Calculated properties

According to binary-encounter-Bethe (BEB) theory on Hartree-Fock orbitals with an ωB97M-V threshold, gaseous InMe(SiMe3) (name: methyl(trimethylsilyl)indium) (remark: not checked against measurements) has an electron-impact ionization rate coefficient (Maxwellian electrons, kT = 2 eV) of 1.6e-15 m³/s, an electron-impact ionization rate coefficient (Maxwellian electrons, kT = 3 eV) of 7.7e-15 m³/s, an electron-impact ionization rate coefficient (Maxwellian electrons, kT = 5 eV) of 3.6e-14 m³/s and an electron-impact ionization rate coefficient (Maxwellian electrons, kT = 10 eV) of 1.6e-13 m³/s.

At the binary-encounter-Bethe (BEB) theory on Hartree-Fock orbitals with an ωB97M-V threshold level, gaseous butyrolactone (name: γ-butyrolactone) (remark: not checked against measurements) shows an electron-impact ionization rate coefficient (Maxwellian electrons, kT = 2 eV) of 1.1e-16 m³/s, an electron-impact ionization rate coefficient (Maxwellian electrons, kT = 3 eV) of 1.1e-15 m³/s, an electron-impact ionization rate coefficient (Maxwellian electrons, kT = 5 eV) of 9.2e-15 m³/s and an electron-impact ionization rate coefficient (Maxwellian electrons, kT = 10 eV) of 5.9e-14 m³/s.

According to binary-encounter-Bethe (BEB) theory on Hartree-Fock orbitals with an ωB97M-V threshold, gaseous WF5(OiPr) (name: pentafluoro(isopropoxo)tungsten) (remark: not checked against measurements; Hartree-Fock's electronic state may differ from DFT's) has an electron-impact ionization rate coefficient (Maxwellian electrons, kT = 2 eV) of 7.3e-17 m³/s, an electron-impact ionization rate coefficient (Maxwellian electrons, kT = 3 eV) of 9.3e-16 m³/s, an electron-impact ionization rate coefficient (Maxwellian electrons, kT = 5 eV) of 9.3e-15 m³/s and an electron-impact ionization rate coefficient (Maxwellian electrons, kT = 10 eV) of 7e-14 m³/s.

At the binary-encounter-Bethe (BEB) theory on Hartree-Fock orbitals with an ωB97M-V threshold level, gaseous TiF (name: titanium monofluoride) (remark: not checked against measurements; Hartree-Fock's electronic state may differ from DFT's) shows an electron-impact ionization rate coefficient (Maxwellian electrons, kT = 2 eV) of 9.2e-16 m³/s, an electron-impact ionization rate coefficient (Maxwellian electrons, kT = 3 eV) of 3.9e-15 m³/s, an electron-impact ionization rate coefficient (Maxwellian electrons, kT = 5 eV) of 1.5e-14 m³/s and an electron-impact ionization rate coefficient (Maxwellian electrons, kT = 10 eV) of 5e-14 m³/s.